orthorhombic AgB3O5 (space group No. 33); r2SCAN meta-GGA; electron effective mass 0.72 m0
orthorhombic Ba2HgAsP (space group No. 36); r²SCAN+rVV10; electron effective mass 0.20 m0
tetragonal Fe2TeO6 (space group No. 136); r²SCAN+U; electron effective mass 3.40 m0
rhombohedral calcium mercury oxide CaHgO2 (space group No. 166); r2SCAN meta-GGA; electron effective mass 0.63 m0